DFT results

r²SCAN predicts that the (001) scheelite-type potassium perruthenate surface (12.6 Å thick) has a calculated band gap E_g of 0.00 eV.
r²SCAN gives a neutral Sb-on-Ir antisite (next to 6 La and 3 Sb) in LaIrSb (P31m) (27-atom cell) a density of electronic states g(E) within roughly 0.4 eV on either side of the Fermi level of 0.438 states/eV per atom.
r²SCAN gives Zn substituting for B in LaBS3 (C2/m) (1 in 8) a cell length a of 10.59 Å, a b of 8.408 Å, a lattice constant c of 4.516 Å, an average distance from the impurity site to the 4 nearest atoms of 2.256 Å and a change in average atomic volume of 2.241 %.
PBEsol predicts that a (001) film of Ba4PbAt4 (about 11 Å thick (on the ordered crystal's own axes)) has a cell length a of 5.090 Å, a b of 16.78 Å, an average nearest-neighbor distance of 3.442 Å and an out-of-plane distance between the outermost atoms of 8.711 Å.